{"formula": "Tl2CdPuSe4", "sg": "#10", "xc": "r2SCAN+rVV10", "splitting between the top valence band and the next same-spin band [eV]": 0.34}
{"formula": "Pb2ThF8", "sg": "#12", "xc": "r2SCAN+rVV10", "mean net atomic charge of Pb from Bader analysis [e]": 1.64, "mean net atomic charge of Th from Bader analysis [e]": 3.04, "mean net atomic charge of F from Bader analysis [e]": -0.79}